Computed values

Q: What does RPBE//rev-vdW-DF2 give for the reaction SiH2Cl2* → SiHCl2* + H* on Co/Si-terminated CoSi(100) precovered with 20.5 Co per nm² (1.17 nm² cell) (remark: the saddle is mainly another motion than the bond's breaking; further bonds break past the saddle)?
A: The transition-state energy relative to the gas-phase reactant is 0.36 eV.

Task: estimate the optB88-vdW//rev-vdW-DF2 result for the reaction Mo((CH3)3CN)2(N(CH3)2)2* → Mo((CH3)3CN)2(N(CH3)2)* + N(CH3)2* on Mo(110) precovered with 3.4 C2H5 per nm² (surface cell area 1.75 nm²) (remark: the same calculation in rev-vdW-DF2 missed its lab check on clean surfaces' barriers; the barrier may be too high, as the path starts above the reactants' lowest state).
Answer: transition-state energy relative to the gas-phase reactant -2.07 eV and transition-state destabilization relative to the clean surface, both energies referenced to the gas (positive = less stable) 1.94 eV

Task: estimate the r²SCAN+rVV10//rev-vdW-DF2 result for SiH4(a) → SiH3(a) + H(a) on the Ru(0001) surface with a preadsorbed silicon density of 11.8 atoms/nm² (surface cell area 1.02 nm²) (remark: the same calculation in rev-vdW-DF2 missed its lab check on clean surfaces' barriers; the layer has a lower arrangement that the search missed).
Answer: transition-state energy relative to the gas-phase reactant -0.10 eV

Task: estimate the RPBE//rev-vdW-DF2 result for dissociation of adsorbed Si3H8 into SiH3SiHSiH3* and H* on Si-terminated NiSi2(111).
Answer: transition-state energy relative to the gas-phase reactant 0.90 eV

Q: What does rev-vdW-DF2 give for the reaction IrCp(CO)2* → Ir(cyclo[CCHCHCHCH])(CO)2* + H* on Ir(211) (remark: this method missed its lab check; it probably has a faster way to split)?
A: The transition-state energy relative to the gas-phase reactant is -4.17 eV.

Task: estimate the RPBE//rev-vdW-DF2 result for SiHCl3(ads) → SiCl3(ads) + H(ads) on Si-terminated tetragonal WSi2(112).
Answer: transition-state energy relative to the gas-phase reactant 0.86 eV

Q: What does r²SCAN+rVV10//rev-vdW-DF2 give for the loss of one CH3CH(CH2)CH3 ligand from Al(CH3CH(CH2)CH3)2Cl* to form Al(CH3CH(CH2)CH3)Cl* and CH3CH(CH2)CH3* on aluminum-terminated Al3Ta(110) (remark: the same calculation in rev-vdW-DF2 missed its lab check; the top lies below the separated reactants or products)?
A: The transition-state energy relative to the gas-phase reactant is -1.77 eV.

Task: estimate the rev-vdW-DF2 result for the reaction RuO4* → RuO3* + O* on Al-terminated RuAl(100) precovered with 6.5 CH3 per nm² (surface cell area 1.07 nm²) (remark: this method missed its lab check on clean surfaces' barriers; the barrier may be too high, as the path starts above the reactants' lowest state; the saddle has no imaginary mode on a rigid slab; the layer rearranges into a higher form than its reference, and a lower one may exist).
Answer: transition-state energy relative to the gas-phase reactant -5.11 eV and transition-state destabilization relative to the clean surface, both energies referenced to the gas (positive = less stable) 2.03 eV

Task: estimate the RPBE//rev-vdW-DF2 result for the reaction Mo((CH3)3CN)2(N(CH3)2)2* → Mo((CH3)3CN)(N(CH3)2)2* + (CH3)3CN* on Si-terminated Mo3Si(110) (remark: the barrier may be far too high, as the path may not begin at the reactant's lowest pose).
Answer: transition-state energy relative to the gas-phase reactant 1.87 eV

Task: estimate the rev-vdW-DF2 result for the elementary step O2* → 2 O* on the Si termination of tetragonal MoSi2(112) at a precoverage of 12.1 O nm⁻² (surface cell area 1.24 nm²) (remark: this method missed its lab check on clean surfaces' barriers; the layer has a lower arrangement that the search missed; the surface itself rearranges; the layer rearranges into a higher form than its reference, and a lower one may exist; may include a further rebuilding of the surface; the path may rise further; any barrier to entering the layer is left out; only an estimate, as no saddle converged).
Answer: transition-state energy relative to the gas-phase reactant -2.13 eV

Task: estimate the RPBE//rev-vdW-DF2 result for the reaction N2H4* → NH2NH* + H* on Rh(111) precovered with 1.9 acac per nm² (1.57 nm² cell, acac: acetylacetonate) (remark: the barrier may be too high, as the path starts above the reactants' lowest state; any barrier to entering the layer is left out).
Answer: transition-state energy relative to the gas-phase reactant 0.41 eV

Task: estimate the RPBE//rev-vdW-DF2 result for the reaction Ir(EtCp)(cod)* → Ir(EtCp)* + cod* on Al/Ir-terminated IrAl(110) (cod: 1,5-cyclooctadiene) (remark: the path may rise further; only an estimate, as no saddle converged).
Answer: transition-state energy relative to the gas-phase reactant 2.26 eV